compound & space group & case & method & remark & result & measured \\
\hline
Zn$_{2}$SnAs$_{3}$ & Cc & - & HSE06 & - & mean density of states in a window of roughly ±0.4 eV centred on E$_{F}$ 0.345 states/eV per atom & - \\
Pt$_{2}$Pd$_{8}$Sn & P-1 & neutral point defect V$_{Pt}$, 33-atom supercell & HSE03 & - & mean density of states in a window of roughly ±0.4 eV centred on E$_{F}$ 0.898 states/eV per atom & - \\
Mo2CrMn3 & R-3m & - & HSE06 & - & mean density of states in a window of roughly ±0.4 eV centred on E$_{F}$ 0.814 states/eV per atom & - \\
D019 Mn$_{3}$Ge & - & - & HSE06 & - & mean density of states in a window of roughly ±0.4 eV centred on E$_{F}$ 0.515 states/eV per atom; spin polarization near the Fermi level -53.92 %; maximum local spin moment 4.281 Bohr magnetons & ordered moment 2.4 μB (D0_19, for Mn, 77 K, composition Mn3.4Ge) \\
HfZr$_{3}$Si$_{8}$ & Cm & - & PBEsol & - & mean density of states in a window of roughly ±0.4 eV centred on E$_{F}$ 0.274 states/eV per atom; G$_{Hill}$ 102.4 GPa; Young's modulus (Voigt–Reuss–Hill average) 245.7 GPa; highest Γ-point phonon frequency of the simulation cell 445.0 cm-1; excess enthalpy over a mechanical mixture of Cmcm HfSi$_{2}$ and Cmcm ZrSi$_{2}$ -0.289 meV atom⁻¹; Poisson's ratio (Hill) 0.200 & - \\
Sc$_{2}$CoAl$_{3}$ & P6$_{3}$/mmc & point defect Ni$_{Co}$, doped with 25% nickel & HSE12s & - & mean density of states in a window of roughly ±0.4 eV centred on E$_{F}$ 0.476 states/eV per atom & - \\
Sc$_{4}$IrAl$_{3}$ & Pmmm & neutral point defect V$_{Al}$ (next to 4 Al, 2 Ir and 8 Sc), 32-atom supercell & HSE06 & - & mean density of states in a window of roughly ±0.4 eV centred on E$_{F}$ 0.307 states/eV per atom & - \\
Pd2CuSn & P4/mmm & Pb substituting for Sn, 12.5% Pb & r²SCAN+rVV10 & - & mean density of states in a window of roughly ±0.4 eV centred on E$_{F}$ 0.394 states/eV per atom & - \\
shandite-type Pd$_{3}$Tl$_{2}$S$_{2}$ & - & neutral point defect S$_{Tl}$ (6-fold site), 28-atom supercell & PBEsol & - & mean density of states in a window of roughly ±0.4 eV centred on E$_{F}$ 0.541 states/eV per atom & - \\
La$_{2}$IrRhP$_{2}$O$_{2}$ & P-4m2 & point defect In$_{Rh}$, substitution level 1/4 & HSE06 & - & mean density of states in a window of roughly ±0.4 eV centred on E$_{F}$ 0.290 states/eV per atom & - \\
HfAuAl & P-6m2 & - & PBEsol & doubtful & mean density of states in a window of roughly ±0.4 eV centred on E$_{F}$ 0.489 states/eV per atom & - \\
Ti3CN2 & P4/nmm & neutral Ti vacancy (next to 6 N), 48-atom cell & r2SCAN & - & mean density of states in a window of roughly ±0.4 eV centred on E$_{F}$ 0.299 states/eV per atom & - \\
La$_{2}$Rh$_{3}$PdSn$_{2}$ & P3m1 & point defect Al$_{Sn}$ (next to 3 Pd and 3 Rh), substitution level 1/8 & LAK & - & mean density of states in a window of roughly ±0.4 eV centred on E$_{F}$ 0.546 states/eV per atom & - \\
YMnCo$_{4}$ & F-43m & - & MS0 & - & mean density of states in a window of roughly ±0.4 eV centred on E$_{F}$ 0.894 states/eV per atom; spin polarization near the Fermi level -63.62 %; maximum local spin moment 3.960 Bohr magnetons & - \\
Ba$_{3}$Ga$_{2}$Si$_{4}$ & C2/m & point defect Sn$_{Ga}$, substitution level 1/6 & PBEsol & - & mean density of states in a window of roughly ±0.4 eV centred on E$_{F}$ 0.434 states/eV per atom & - \\
Nb$_{3}$S$_{4}$ & P6$_{3}$/m & point defect Re$_{Nb}$, substitution level 1/12 & r2SCAN & - & mean density of states in a window of roughly ±0.4 eV centred on E$_{F}$ 0.284 states/eV per atom & - \\
hexagonal Sb$_{2}$Te & P-3m1 & point defect Nb$_{Sb}$ (site 3 of 3), substitution level 1/24 & PBEsol & - & mean density of states in a window of roughly ±0.4 eV centred on E$_{F}$ 0.336 states/eV per atom & - \\
Hf$_{6}$PdCu & C2/m & point defect Cd$_{Cu}$, substitution level 1/4 & r²SCAN+rVV10 & - & mean density of states in a window of roughly ±0.4 eV centred on E$_{F}$ 0.829 states/eV per atom & - \\
Bi3Te4 & - & I substituting for Te (6-fold site) in a sheet, 6.25% I & r2SCAN & - & mean density of states in a window of roughly ±0.4 eV centred on E$_{F}$ 0.461 states/eV per atom & - \\
Sc$_{4}$Au$_{2}$HgAl & C2/m & - & PBEsol & - & mean density of states in a window of roughly ±0.4 eV centred on E$_{F}$ 0.817 states/eV per atom & - \\
ZnIn$_{2}$ & Fm-3m & point defect Ag$_{In}$, substitution level 1/16 & HSE06 & doubtful & mean density of states in a window of roughly ±0.4 eV centred on E$_{F}$ 0.334 states/eV per atom & - \\
Ti$_{5}$In$_{2}$ & C2/m & - & WC & - & mean density of states in a window of roughly ±0.4 eV centred on E$_{F}$ 1.174 states/eV per atom & - \\
Y$_{2}$Co$_{5}$Ni$_{5}$ & Pmmm & point defect Pd$_{Ni}$ (next to 4 Co and 4 Ni), substitution level 1/10 & PBEsol & - & mean density of states in a window of roughly ±0.4 eV centred on E$_{F}$ 1.230 states/eV per atom; spin polarization near the Fermi level -52.86 %; net μ$_{spin}$ per cell 16.85 Bohr magnetons; maximum local spin moment 1.522 Bohr magnetons & - \\
WMo$_{7}$ & R-3m & - & HSE06 & - & mean density of states in a window of roughly ±0.4 eV centred on E$_{F}$ 0.454 states/eV per atom & - \\